Simulation summary

gaseous FeI⁺, quintet, cation of: iron monoiodide by ωB97X-D3(BJ) → energy of zero-point vibrations 0.020 eV, ω_harm 329 cm⁻¹
In-Zn-O in the amorphous phase (In:Zn at. ratio 1:1), O atom (neighbours In at 2.09 Å (which has 5 O), In at 2.19 Å (6 O), In at 2.28 Å (6 O), In at 2.34 Å (5 O); 2.37 Å from the defect) at an O vacancy (charge +2; the missing O was bonded to 3 In and 1 Zn; nearest metals Zn at 2.1 Å, In at 2.2 Å, In at 2.5 Å, In at 2.7 Å and Zn at 3.4 Å) by r2SCAN with a full core hole (remark: such values missed their lab check; a learned potential made the glass) → shift in the O K-edge absorption threshold with respect to the same atom without the defect -0.20 eV, O K-edge absorption centroid shift relative to the same atom without the defect 0.02 eV
Ga3≡N• dangling bond near the SiO2/polar Al0.25Ga0.75N interfaces, 0.9 Å into the Al0.25Ga0.75N from interface 2, the N face, (000-1), of Al0.25Ga0.75N against SiO2, total charge 0, reaction: N• + H2 → N-H + H by r²SCAN (remark: one path at one site in one model; a route with other bond changes is lower; a higher saddle may be missing; only H's modes are counted; not checked against measurements) → change in forward barrier height due to zero-point energy, for hydrogen 0.059 eV, zero-point energy correction to the forward activation energy, with deuterium 0.042 eV, zero-point energy correction to the reverse barrier for hydrogen 0.042 eV, zero-point vibrational energy correction to the reverse activation barrier, deuterium isotope 0.030 eV, ZPE correction to the reaction energy (H) 0.017 eV, reaction ZPE change, products minus reactants, with D 0.012 eV
gas-phase reaction SiCl3(CH2CH2CH3) + B(OH)(OSiH3)2 → SiCl2(CH2CH2CH3)(OB(OSiH3)2) + HCl, second reactant: a molecular model of boron's hydroxyl; surface modeled: silica by ωB97X-D3(BJ) → entropy of reaction at 298 K and 1 bar -38.4 J/(mol K), zero-point energy difference (products minus reactants) -10.6 kJ mol⁻¹